Compound; Symmetry; Case; Functional; Remark; Solute–vacancy binding energy (positive = attractive) [eV]
RhAl; Pm-3m; vacancy-mediated migration of Os, replacing rhodium, with a rhodium-site vacancy as its partner; PBEsol on r2SCAN geometries; not checked against measurements; -0.06
IrSi; Pnma; Pt migration by the vacancy mechanism, on Ir's site, paired with a vacancy of Ir, axes b < a < c; PBEsol on r2SCAN geometries; not checked against measurements; 0.02
TiSi; Pnma; vacancy-mediated migration of Rh, substituting for Ti, with an Ti vacancy partner, cell setting b < c < a; DFT (r2SCAN); not checked against measurements; 0.52
NiAl; Pm-3m; Nb migration by the vacancy mechanism, on Al's site, paired with a vacancy of Al; RPBE on r2SCAN geometries; "not checked against measurements; in the lowest pair an atom of Ni has filled the Al vacancy and left its own site empty"; 0.30